| formula | symmetry | case | functional | remark | result |
|---|---|---|---|---|---|
| Cd₂MgS₃ | Imm2 | Cd vacancy (VCd) | r²SCAN with HSE06 band edges | further charges may be stable | number of unpaired electrons in the +3 charge state 1; number of unpaired electrons in the +2 charge state 0.00; number of unpaired electrons in the -1 charge state 1; number of unpaired electrons in the -2 charge state 0.00 |
| AgBi₂ClSe₃ | P2₁/m | vanadium incorporated on the Bi sublattice, Wyck. 2e, frac. coords [0.53, 0.25, 0.34] | r²SCAN+rVV10 with HSE06 band edges | - | number of unpaired electrons in the +2 charge state 0.00; number of unpaired electrons in the +1 charge state 1; number of unpaired electrons in the 0 charge state 2; number of unpaired electrons in the -1 charge state 3 |
| 3R-AlCuO₂ | - | F incorporated on the O sublattice (FO) | r²SCAN with HSE06 band edges | - | number of unpaired electrons in the +1 charge state 0.00; number of unpaired electrons in the 0 charge state 1; number of unpaired electrons in the -1 charge state 0.00 |
| Ruddlesden-Popper O₄SnSr₂ | I4/mmm | Sb incorporated on the Sn sublattice (SbSn) | r²SCAN with HSE06 band edges | - | number of unpaired electrons in the +1 charge state 0.00; number of unpaired electrons in the 0 charge state 1; number of unpaired electrons in the -1 charge state 0.00 |
| 3R-MoSe₂ | - | Br incorporated on the Se sublattice (BrSe), site at 0 0 0.42, multiplicity 3, Wyckoff letter a | r²SCAN+rVV10 with HSE06 band edges | - | number of unpaired electrons in the +1 charge state 0.00; number of unpaired electrons in the 0 charge state 1 |
| TbPO4 | I41/amd | C on O's site | r²SCAN with HSE06 band edges | further charges may be stable | number of unpaired electrons in the +4 charge state 0.00; number of unpaired electrons in the +2 charge state 0.00; number of unpaired electrons in the +1 charge state 1; number of unpaired electrons in the 0 charge state 2; number of unpaired electrons in the -1 charge state 1; number of unpaired electrons in the -2 charge state 0.00 |
| S₅Th₂ | Pbcn | As incorporated on the S sublattice (AsS), Wyckoff 8d, x = 0.1, y = 0.4, z = 0.15 | r²SCAN with HSE06 band edges | further charges may be stable | number of unpaired electrons in the +3 charge state 0.00; number of unpaired electrons in the 0 charge state 1; number of unpaired electrons in the -1 charge state 0.00 |
| TaI2Cl2 | Immm | Ta vacancy | r²SCAN+rVV10 with HSE06 band edges | - | number of unpaired electrons in the +1 charge state 0.00; number of unpaired electrons in the 0 charge state 1; number of unpaired electrons in the -1 charge state 0.00; number of unpaired electrons in the -2 charge state 1 |